Task: estimate the PBEsol ΔSCF on r2SCAN+rVV10 geometries result for a surface Cu atom (bonded to 9 Cu, and to O of the adsorbate; 0.1 Å above the adsorbate-free surface's top heavy atom) beside intact adsorbed 2,2,6,6-tetramethyl-3,5-heptanedione (enol) on bare Cu(111) (coverage 0.67 per nm²) (remark: its lab check passed, but had no case like this).
Answer: Cu 2p3/2 core-level binding energy (CLBE, Fermi-level reference, aligned to one measured peak) 932.45 eV and Cu 2p3/2 chemical shift referenced to the substrate's own Cu 2p3/2 line -0.36 eV